First-principles data

amorphous InGaZnO4 of low density (5.24 g/cm³), In atom (bonded to 6 O; to 5 O without the defect; 2.73 Å from the defect) at interstitial H (charge -1; as a hydroxyl; nearest metals Zn at 2.6 Å, In at 2.7 Å, In at 2.7 Å, Ga at 3.0 Å and Ga at 3.3 Å)
functional: LAK on r2SCAN geometries
remark: such values missed their lab check, which had only other elements; a learned potential made the glass; metals trap two of the electrons, and in HSE06 such forms are almost never as stable as charge +1; includes a lasting rearrangement of the glass
quadrupole coupling constant C_Q of ¹¹⁵In: 105 MHz